First-principles data

## CaCl2-type PtO2
PBEsol results
G_VRH: 92.85 GPa
Young's modulus (Voigt–Reuss–Hill average): 245.5 GPa
Hill-averaged Poisson ratio: 0.322
polycrystalline longitudinal elastic wave velocity vl: 5.477 km s⁻¹
vt (polycrystal): 2.805 km s⁻¹
Debye temperature ΘD from the average sound velocity: 425.2 K